Simulation summary

PBE gives LiSb₃Zr₅ in #193 a ρ of 7.25 g/cm³, a decomposition energy ΔEd (compound minus competing phases) of 67 meV atom⁻¹, a cohesive energy of 5.11 eV per atom and a DOS at the Fermi level of 0.68 per eV per atom.

r2SCAN gives rhombohedral caesium lead fluoride a ρ of 5.97 g/cm³, a decomposition energy ΔEd (compound minus competing phases) of -30 meV atom⁻¹ and a cohesive energy of 3.93 eV per atom. When CsPbF3 (Pm-3m) is measured, the density is 6 g/cm³.

r2SCAN predicts that CaFeMg₂Ni₈ in #166 has a ρ of 6.40 g/cm³, a decomposition energy ΔEd (compound minus competing phases) of 31 meV atom⁻¹, a cohesive energy of 4.06 eV per atom and a DOS at the Fermi level of 0.68 per eV per atom.

r²SCAN+U gives F₆FeMn in #139 a ρ of 3.24 g/cm³ and a decomposition energy ΔEd (compound minus competing phases) of 38 meV atom⁻¹.

PBE gives Br₄CuIn in #82 a ρ of 3.76 g/cm³ and a cohesive energy of 2.54 eV per atom.

rev-vdW-DF2 predicts that Ag2Sr3O4Br2 in I4/mmm has a ρ of 5.75 g/cm³, a decomposition energy ΔEd (compound minus competing phases) of -9 meV atom⁻¹ and a DOS at the Fermi level of 0.13 per eV per atom.

r2SCAN predicts that Cr₄FeLiSe₈ in #216 has a ρ of 5.14 g/cm³, a decomposition energy ΔEd (compound minus competing phases) of -20 meV atom⁻¹ and a cohesive energy of 3.73 eV per atom.

r2SCAN predicts that Eu4As2O in I4/mmm has a ρ of 7.18 g/cm³, a decomposition energy ΔEd (compound minus competing phases) of -3 meV atom⁻¹, a cohesive energy of 4.33 eV per atom and a DOS at the Fermi level of 0.08 per eV per atom.

r²SCAN+rVV10 gives LaLuSe₃ in #63 a ρ of 6.94 g/cm³ and a cohesive energy of 5.63 eV per atom.

PBE predicts that CsMo₃Se₃ in #176 has a ρ of 5.76 g/cm³ and a cohesive energy of 4.68 eV per atom. When it is measured, the density is 6.15 g/cm³ (X-ray density).

PBE predicts that trigonal elemental selenium in #154 has a ρ of 4.39 g/cm³, a decomposition energy ΔEd (compound minus competing phases) of 7 meV atom⁻¹ and a cohesive energy of 2.62 eV per atom. In experiments on Se (P3221), the density is 4.819 g/cm³ and the cohesive energy is 227.07 kJ/mol (atomisation enthalpy).

r2SCAN predicts that LaRh₂Te₂ in #129 has a ρ of 8.95 g/cm³, a decomposition energy ΔEd (compound minus competing phases) of 126 meV atom⁻¹, a cohesive energy of 4.76 eV per atom and a DOS at the Fermi level of 0.41 per eV per atom.

rev-vdW-DF2 predicts that InGaS2 in P63mc has a ρ of 4.25 g/cm³.

r2SCAN predicts that anti-Ruddlesden–Popper Ba4As2O in I4/mmm has a ρ of 5.14 g/cm³, a decomposition energy ΔEd (compound minus competing phases) of -27 meV atom⁻¹ and a cohesive energy of 4.16 eV per atom.

r²SCAN+rVV10 gives UTiO5 in C2/c a ρ of 6.74 g/cm³, a decomposition energy ΔEd (compound minus competing phases) of -16 meV atom⁻¹ and a cohesive energy of 6.91 eV per atom.

r²SCAN+U gives FLiO₄V₄ in #11 a ρ of 4.99 g/cm³ and a decomposition energy ΔEd (compound minus competing phases) of 29 meV atom⁻¹.